DFT results

We ran PBE on Ba2ZrTiO6 [Pmm2] (+1% biaxial strain in the (010) plane) and found that its electron effective mass m* is 0.77 m_0.